## MnCoAl5 (space group Cmcm), elements: metals
r²SCAN results
lowest antisite pair formation energy: 0.08 eV

## rhombohedral LiSc$_2$O (space group R-3m, no. 166)
r²SCAN results
lowest antisite pair formation energy: 0.68 eV

## AgMgGaSe3 (space group P21), elements: metals
HSE results
lowest antisite pair formation energy: 0.32 eV

## tetragonal Sr$_2$CuAl$_7$ (space group I4/mmm, no. 139), elements: metals
r²SCAN results
lowest antisite pair formation energy: 0.02 eV

## orthorhombic HfGe (space group Pnma, no. 62)
r²SCAN results
lowest antisite pair formation energy: 4.57 eV

## tetragonal FePt$_2$Cu (space group I4/mmm, no. 139)
r²SCAN results
lowest antisite pair formation energy: 0.68 eV

## τ-boride Hf$_2$Co$_{21}$B$_6$
r²SCAN results
lowest antisite pair formation energy: 0.34 eV

## orthorhombic InAlN$_2$ (space group Pna2$_1$, no. 33)
r²SCAN results
lowest antisite pair formation energy: 0.68 eV

## ScMgCo4B4 (space group Cmmm), elements: metals
r²SCAN results
lowest antisite pair formation energy: -0.13 eV

## monoclinic BiAuO$_2$ (space group P2$_1$/m, no. 11)
r²SCAN results
lowest antisite pair formation energy: 2.64 eV

## tetragonal Co$_5$Ir$_4$ (space group I4/mmm, no. 139)
r²SCAN results
lowest antisite pair formation energy: -0.06 eV

## hexagonal Sc$_2$Al (space group P6$_3$/mmc, no. 194)
r²SCAN results
lowest antisite pair formation energy: 1.76 eV

## Na2CdSnS4 (space group Pmn21)
r²SCAN results
lowest antisite pair formation energy: 0.44 eV

## tetragonal AgInGeSe$_4$ (space group I-4, no. 82)
r2SCAN+rVV10 results
lowest antisite pair formation energy: 0.63 eV

## cubic Gd$_3$In (space group Pm-3m, no. 221)
r²SCAN results
lowest antisite pair formation energy: 1.63 eV

## hexagonal Ta$_2$FeAl$_3$ (space group P6$_3$/mmc, no. 194)
r²SCAN results
lowest antisite pair formation energy: 0.10 eV